Computed values

## Heusler Ru₂TiSi
DFT-PBE results
ΔE_f: -0.87 eV atom⁻¹

## GdPd₅Ag₂ (Immm, #71)
DFT (r2SCAN) results
ΔE_f: -0.41 eV atom⁻¹

## Mn₂NiP₂ (P4̄m2, #115)
DFT (r2SCAN) results
ΔE_f: -0.60 eV atom⁻¹

## K₂MgFeF₆ (Immm, #71)
r2SCAN+U results
ΔE_f: -3.19 eV atom⁻¹